First-principles data

[mBEEF] Ge2 Ir1 Rh1 Sr1 (space group I-4m2, #119), neutral Ge monovacancy (V_Ge), vs. pure elements, 25 atoms/cell (remark: doubtful: it includes the strain energy of another functional's geometry): defect formation energy = 3.16 eV
[PBEsol] Ca2Ti2S3O3 (space group Fmm2): average volume per atom = 15.6 A^3/atom
[SCAN+rVV10] Cd2 Mg1 Se5 Zn2 (space group R3m, #160), neutral Cd monovacancy (V_Cd) (site 1 of 2), vs. pure elements, 40 atoms/cell (remark: doubtful: it includes the strain energy of another functional's geometry): defect formation energy = 3.51 eV
[BEEF-vdW] Pd3Ni3Ag2Sn4 (space group P2/m), neutral Pd vacancy (14-fold site), 24-atom cell: density of states within about 0.4 eV of the Fermi energy = 0.408 states/eV per atom
[PBEsol] Al1 Fe1 Sc1 (space group Amm2, #38): density of states within about 0.4 eV of the Fermi energy = 0.825 states/eV per atom, spin polarization near the Fermi level = -13.45 %, maximum local spin moment = 1.717 μB
[r2SCANh] Sc2I3 (space group C2/m), Ti substituting for Sc (4-fold site), 8.33% Ti (remark: doubtful: the k-mesh, or the interpolation on it, may be too coarse): computed max. energy gap near EF = 1.050 eV, computed ε(lowest unoccupied) − ε(highest occupied) = 1.050 eV
[r2SCAN+D3(BJ)-ATM+SOC] Se3 Sn2 Te1 (space group Pm, #6), 2D sheet, 1 layer thick: computed band gap = 0.23 eV
[PET-OMat-S (machine-learned potential)] Fe3Ni5 (space group R3m) (remark: without LO-TO splitting): top zone-centre optical mode = 304 cm⁻¹
[N12] Pd1 Yb1 Zn1 (space group Pnma, #62), (001) surface, thickness t = 3.9 Å (remark: doubtful): density of states within about 0.2 eV of the Fermi energy = 0.469 states/eV per atom
[LDA] Bi2 In1 Sb3 Te9 (space group P3m1, #156), Pb on the Bi site (Pb_Bi) (site 1 of 2), site fraction 1/6 (remark: doubtful: it includes the strain energy of another functional's geometry): substitution energy E_sub = 0.00 eV
[r2SCAN+rVV10] Mn1 Se4 Y2 (space group Fd-3m, #227), neutral Se self-interstitial (Se_i), 28 atoms/cell: total magnetization of the cell = 20 μB, maximum local spin moment = 4.482 μB
[PET-OMAD-S (machine-learned potential)] SrLa2Ag (space group P4mm) (remark: doubtful: it relaxed to a cell whose proportions differ from the given one's by over 8%; without LO-TO splitting): top zone-centre optical mode = 103 cm⁻¹